Crystal & Symmetry & Method & Remark & Mean density of states in a window of roughly ±0.4 eV centred on E_F [states/eV per atom] \\
\hline
Pt3TeS2Se3 & P3m1 & HSE06+D3(BJ) & doubtful & 0.112 \\